Simulation summary

SrZrO$_{3}$ (100) [Pm-3m]/CsF (100) [Fm-3m] interface / r2SCAN+rVV10 with HSE06 band edges / valence-band edge of SrZrO$_{3}$ above that of CsF: 2.43 eV / conduction-band edge of SrZrO$_{3}$ above that of CsF: -0.0676 eV
OsP$_{2}$ (010) [Pnnm]/Al$_{2}$O$_{3}$ (01-12) [R-3c] interface / r2SCAN+rVV10 with HSE06 band edges / valence-band edge of OsP$_{2}$ above that of Al$_{2}$O$_{3}$: 2.90 eV / conduction-band edge of OsP$_{2}$ above that of Al$_{2}$O$_{3}$: -3.92 eV
rhombohedral LiCoO2(0001)/tetragonal SnO2(101) interface / r2SCAN+rVV10 with HSE06 band edges / valence-band edge of LiCoO$_{2}$ above that of SnO$_{2}$: 1.60 eV / conduction-band edge of LiCoO$_{2}$ above that of SnO$_{2}$: 3.00 eV
Cs$_{2}$HgO$_{2}$ (101) [I4/mmm]/La$_{2}$GeI$_{2}$ (0001) [R-3m] interface / r2SCAN+rVV10 with HSE06 band edges / valence-band edge of Cs$_{2}$HgO$_{2}$ above that of La$_{2}$GeI$_{2}$: -0.319 eV / conduction-band edge of Cs$_{2}$HgO$_{2}$ above that of La$_{2}$GeI$_{2}$: 2.45 eV